Within r²SCAN, a Zn atom (bonded to 3 O; 3.48 Å from the defect) at an O vacancy (charge +2; the missing O was bonded to 2 Ga and 1 Zn; nearest metals Ga at 2.1 Å, Zn at 2.6 Å, Zn at 3.0 Å, Ga at 3.3 Å and Zn at 3.4 Å) in amorphous gallium-zinc oxide (1:5 Ga:Zn) (remark: not checked against measurements; a learned potential made the glass; without the cell's charged background, about 0.2 eV higher per unit of positive charge; with the core hole its sign may differ) is found to have an initial-state Zn 1s core-level binding energy shift relative to the Zn average in the defect-free film of 0.59 eV and an initial-state ΔBE(Zn 1s) vs. the same atom without the defect of -0.09 eV.
A Zn atom (bonded to 4 O; 3.40 Å from the defect) at an O vacancy holding one H (charge +1; as H on metal; the missing O was bonded to 4 Zn; nearest metals Zn at 1.9 Å, Zn at 2.0 Å, Zn at 2.2 Å, Zn at 2.3 Å and Zn at 2.7 Å) in amorphous indium-zinc oxide (1:5 In:Zn) was studied in r²SCAN (remark: not checked against measurements; a learned potential made the glass; without the cell's charged background, about 0.2 eV higher per unit of positive charge; with the core hole its sign may differ), where its initial-state Zn 1s core-level binding energy shift relative to the Zn average in the defect-free film equals -0.06 eV and its initial-state ΔBE(Zn 1s) vs. the same atom without the defect equals 0.04 eV.
Within r²SCAN, a Zn atom (bonded to 4 O; 3.90 Å from the defect) (the lower in shift of 2 such) at an O vacancy (charge 0; the missing O was bonded to 1 Ga and 3 Zn; nearest metals Zn at 1.4 Å, Zn at 1.8 Å, Zn at 2.1 Å, Ga at 2.2 Å and Ga at 3.5 Å) in amorphous gallium-zinc oxide (1:1 Ga:Zn) (remark: not checked against measurements; a learned potential made the glass; with the core hole its sign may differ) is found to have an initial-state Zn 1s core-level binding energy shift relative to the Zn average in the defect-free film of -0.10 eV and an initial-state ΔBE(Zn 1s) vs. the same atom without the defect of 0.01 eV.
A Zn atom (bonded to 4 O; 3.95 Å from the defect) at an O vacancy holding one H (charge +1; as H on metal; the missing O was bonded to 3 In; nearest metals In at 2.1 Å, In at 2.2 Å, In at 2.6 Å, Ga at 2.7 Å and Ga at 3.2 Å) in amorphous multicomponent oxide with In, Ga and Zn cations in a mole ratio of 2:1:3 was studied in r²SCAN (remark: not checked against measurements; a learned potential made the glass; without the cell's charged background, about 0.2 eV higher per unit of positive charge; with the core hole its sign may differ), where its initial-state Zn 1s core-level binding energy shift relative to the Zn average in the defect-free film equals 0.03 eV and its initial-state ΔBE(Zn 1s) vs. the same atom without the defect equals 0.03 eV.